## cobalt disilicide, close-packed A-step edge (square microfacet) on the (111) face, C1 (fluorite) structure, non-reconstructed stepped (112) surface, whole Si-Co-Si sandwich outermost, one-layer steps between 8.7 Å terraces, energetically most favourable edge in PBEsol halfway between the chemical potential limits, edge coordination down to 5 at Si, surplus of 1 Si per step period over crystal and terraces
r2SCAN+rVV10 on rescaled PBEsol geometries results
remark: this method missed its lab check
step formation energy per period at chemical potentials midway between the elemental limits: 852 meV
E_step per unit length (μ midway between the pure-element limits): 227.1 meV/Å
cobalt-rich step-edge formation energy per repeat (μ_Co at its pure-element value): 1177 meV
silicon-rich step-edge formation energy per repeat (μ_Si at its pure-element value): 528 meV

## hexagonal ruthenium metal (P63/mmc, hexagonal), non-close-packed step running along [1-100] on the (0001) surface, average of the two alternating single-layer steps on the unreconstructed stepped (1 1 -2 14) surface with 9.4 Å wide terraces
DFT (PBEsol) results
remark: the same calculation in r2SCAN+rVV10 missed its lab check
energy to form one repeat length of step edge: 1218 meV
step energy per unit length: 261.6 meV/Å

## hexagonal titanium (P63/mmc, hexagonal), alternating A- and B-type close-packed steps on the (0001) surface, average of the two alternating single-layer steps on the unreconstructed stepped (01-19) surface with 11.3 Å wide terraces
LDA on rescaled PBEsol geometries results
remark: the same calculation in r2SCAN+rVV10 missed its lab check
energy to form one repeat length of step edge: 249 meV
step energy per unit length: 86.9 meV/Å

## cubic ruthenium aluminide (Pm-3m, cubic), [1-10]-oriented step edge on the (110) face, unreconstructed single-layer step, vicinal (2 2 -1) surface, terrace width 6.0 Å, second most stable edge termination in PBEsol at mid-range chemical potentials, lowest-coordinated atom Ru (CN 7), deficit of 0.5 Al atoms per period relative to bulk and terraces
RPBE on rescaled PBEsol geometries results
remark: the same calculation in r2SCAN+rVV10 missed its lab check
step formation energy per period at chemical potentials midway between the elemental limits: 1459 meV
E_step per unit length (μ midway between the pure-element limits): 341.6 meV/Å
ruthenium-rich step-edge formation energy per repeat (μ_Ru at its pure-element value): 1145 meV
aluminum-rich step-edge formation energy per repeat (μ_Al at its pure-element value): 1774 meV

## Ir (Fm-3m), step along [010] on the (100) surface, unreconstructed, one layer high, from the vicinal (401) surface with terraces 7.7 Å wide
LDA on rescaled PBEsol geometries results
remark: the same calculation in r2SCAN+rVV10 missed its lab check
energy to form one repeat length of step edge: 559 meV
step energy per unit length: 146.1 meV/Å

## cubic titanium mononitride (Fm-3m, cubic), triangular-microfaceted close-packed step (B step) between N-terminated (111) terraces, 1 ML step without reconstruction, from vicinal (331) (w_terrace = 6.0 Å), 2nd most stable step-edge termination at mid-range μ in PBEsol, CN_min = 2 (N), ΔN_N = +0.33 per period referenced to bulk and terraces
DFT (PBEsol) results
remark: the same calculation in r2SCAN+rVV10 missed its lab check; may include a rearrangement that the flat terrace's cell can't make; the unreconstructed terrace may be unstable against steps
step formation energy per period at chemical potentials midway between the elemental limits: 2252 meV
E_step per unit length (μ midway between the pure-element limits): 756.3 meV/Å
titanium-rich step-edge formation energy per repeat (μ_Ti at its pure-element value): 2900 meV
nitrogen-rich step-edge formation energy per repeat (μ_N at its pure-element value): 1604 meV

## tungsten disilicide, [1-11]-oriented step edge on the (110) face, C11b structure, unreconstructed, one layer high, from the vicinal (2 1 -1) surface with terraces 5.9 Å wide, third lowest-energy edge termination in PBEsol at midway chemical potentials, whose least coordinated atom is W with 5 neighbours, with 1 fewer Si atom per period than the crystal and its terraces would have
RPBE on rescaled PBEsol geometries results
remark: the same calculation in r2SCAN+rVV10 missed its lab check
step formation energy per period at chemical potentials midway between the elemental limits: 1647 meV
E_step per unit length (μ midway between the pure-element limits): 360.8 meV/Å
tungsten-rich step-edge formation energy per repeat (μ_W at its pure-element value): 1415 meV
silicon-rich step-edge formation energy per repeat (μ_Si at its pure-element value): 1878 meV

## molybdenum disilicide, [001]-oriented step edge on the (110) face, C11b structure, unreconstructed, one layer high, from the vicinal (530) surface with terraces 9.0 Å wide
LDA on rescaled PBEsol geometries results
remark: the same calculation in r2SCAN+rVV10 missed its lab check
energy to form one repeat length of step edge: 1322 meV
step energy per unit length: 169.6 meV/Å

## nickel disilicide, non-close-packed step running along [11-2] on the (111) surface, fluorite structure, unreconstructed, terrace ending in a whole Si-Ni-Si layer, one layer high, from the vicinal (021) surface with terraces 3.8 Å wide, second lowest-energy edge termination in PBEsol at midway chemical potentials, whose least coordinated atom is Ni with 4 neighbours, with 1 fewer Si atom per period than the crystal and its terraces would have
DFT (PBEsol) results
remark: the same calculation in r2SCAN+rVV10 missed its lab check
step formation energy per period at chemical potentials midway between the elemental limits: 1247 meV
E_step per unit length (μ midway between the pure-element limits): 188.8 meV/Å
nickel-rich step-edge formation energy per repeat (μ_Ni at its pure-element value): 908 meV
silicon-rich step-edge formation energy per repeat (μ_Si at its pure-element value): 1585 meV

## cubic metallic rhodium (Fm-3m, cubic), non-close-packed step running along [11-2] on the (111) surface, non-reconstructed (132) vicinal slab, 1 ML step height, 5.3 Å terrace width
DFT (PBEsol) results
remark: the same calculation in r2SCAN+rVV10 missed its lab check
energy to form one repeat length of step edge: 1121 meV
step energy per unit length: 242.4 meV/Å

## cubic molybdenum (Im-3m, cubic), [1-10]-oriented step edge on the (110) face, non-reconstructed (5 5 -2) vicinal slab, 1 ML step height, 7.8 Å terrace width
RPBE on rescaled PBEsol geometries results
remark: the same calculation in r2SCAN+rVV10 missed its lab check
energy to form one repeat length of step edge: 663 meV
step energy per unit length: 147.7 meV/Å

## cubic nickel monoaluminide (Pm-3m, cubic), [1-11]-oriented step edge on the (110) face, non-reconstructed (4 3 -1) vicinal slab, 1 ML step height, 8.2 Å terrace width
RPBE on rescaled PBEsol geometries results
remark: the same calculation in r2SCAN+rVV10 missed its lab check
energy to form one repeat length of step edge: 589 meV
step energy per unit length: 116.6 meV/Å

## cubic aluminum (Fm-3m, cubic), non-close-packed step running along [11-2] on the (111) surface, non-reconstructed (465) vicinal slab, 1 ML step height, 14.2 Å terrace width
RPBE on rescaled PBEsol geometries results
remark: the same calculation in r2SCAN+rVV10 missed its lab check
energy to form one repeat length of step edge: 379 meV
step energy per unit length: 76.2 meV/Å

## Cu (Fm-3m), A step (close-packed, with a square microfacet) on the (111) surface, unreconstructed, one layer high, from the vicinal (112) surface with terraces 5.8 Å wide
LDA on rescaled PBEsol geometries results
remark: the same calculation in r2SCAN+rVV10 missed its lab check
energy to form one repeat length of step edge: 333 meV
step energy per unit length: 133.7 meV/Å

## W (Im-3m), step along [001] on the (110) surface, unreconstructed, one layer high, from the vicinal (310) surface with terraces 4.5 Å wide
LDA on rescaled PBEsol geometries results
remark: the same calculation in r2SCAN+rVV10 missed its lab check
energy to form one repeat length of step edge: 904 meV
step energy per unit length: 287.9 meV/Å

## Co (P63/mmc), open step along [1-100] on the (0001) surface, unreconstructed, one layer high, from the vicinal (11-28) surface with terraces 4.9 Å wide, mean of two alternating steps
r2SCAN+rVV10 on rescaled PBEsol geometries results
remark: this method missed its lab check
energy to form one repeat length of step edge: 831 meV
step energy per unit length: 194.5 meV/Å

## Ta (Im-3m), step along [001] on the (110) surface, unreconstructed, one layer high, from the vicinal (310) surface with terraces 4.6 Å wide
LDA on rescaled PBEsol geometries results
remark: the same calculation in r2SCAN+rVV10 missed its lab check
energy to form one repeat length of step edge: 549 meV
step energy per unit length: 168.4 meV/Å

## scandium trialuminide, densely packed step exposing a triangular microfacet (step B) on the (111) facet, L12 structure, unreconstructed, one layer high, from the vicinal (221) surface with terraces 8.3 Å wide, lowest-energy edge termination in PBEsol at midway chemical potentials, whose least coordinated atom is Sc with 7 neighbours, with 0.33 more Sc atoms per period than the crystal and its terraces would have
RPBE on rescaled PBEsol geometries results
remark: the same calculation in r2SCAN+rVV10 missed its lab check
step formation energy per period at chemical potentials midway between the elemental limits: 536 meV
E_step per unit length (μ midway between the pure-element limits): 91.6 meV/Å
aluminum-rich step-edge formation energy per repeat (μ_Al at its pure-element value): 825 meV
scandium-rich step-edge formation energy per repeat (μ_Sc at its pure-element value): 246 meV